First-principles data

crystal & system & functional & remark & nuclear quadrupole interaction constant C_Q(¹¹⁵In) [MHz] \\
\hline
InGaZnO$_{4}$ (amorphous, low density, 4.75 g/cm³) & In atom (bonded to 5 O at 2.07 to 2.22 Å), quenched structure 3, no defects & r2SCAN with semicore states & such values missed their lab check, which had only other elements; a learned potential made the glass & -228 \\